Calculations on aqueous [Co(C3H4N2)(H2O)5]³⁺ (octahedral, quintet, ligand bound by 1 ring N, protonated at ring N; ligand, in any protonation state: imidazole) with ωB97M-V/SMD//B3LYP-D4 with no outer waters (remark: a ligand is largely a radical, so the oxidation state is only formal; a species may have a lower form) yield an intrinsic atomic orbital charge on Co of 1.43 e, an intrinsic atomic orbital charge on the imidazole ligand of 1.10 e, a mean intrinsic atomic orbital charge per water ligand of 0.09 e, an intrinsic atomic orbital charge on the most positive H of 0.437 e and a spin population on Co of 2.79.